Simulation summary

With r2SCAN, we obtain for BaGa2Se5Sr (space group P-1, no. 2) a formation energy of -1.47 eV/atom. With r2SCAN, we obtain for RhSi3 (space group C2/c, no. 15) a formation energy of -0.23 eV/atom. Calculations on CsCl-type CoSi (space group Pm-3m, no. 221) with r2SCAN+rVV10 yield a formation energy of -0.35 eV/atom. As measured, CoSi (FeSi type, P213) has a formation enthalpy of -24 kcal/mol. Calculations on CoGaGeO5 (space group P4/nmm, no. 129) with r2SCAN+U yield a formation energy of -1.49 eV/atom. Calculations on LaPtIn (space group P-62m) with r2SCAN yield a formation energy of -1.10 eV/atom. With r2SCAN, we obtain for AsGaMgPo (space group R3m, no. 160) a formation energy of -0.45 eV/atom. With r2SCAN+U+rVV10, we obtain for F6SbZn (space group P-1, no. 2) (spin-unpolarized) a formation energy of -2.50 eV/atom. Calculations on Mn8Ta3Ti (space group P3m1, no. 156) with r2SCAN yield a formation energy of -0.07 eV/atom. Calculations on LuIrO4 (space group P21/c) with r2SCAN yield a formation energy of -2.08 eV/atom. Calculations on Gd5O12Ru2 (space group C2/m, no. 12) with r2SCAN yield a formation energy of -2.93 eV/atom. Calculations on TcNi2B2 (space group Imm2) with r2SCAN yield a formation energy of -0.22 eV/atom. Calculations on InMg3Sr (space group P63/mmc, no. 194) with r2SCAN yield a formation energy of -0.08 eV/atom.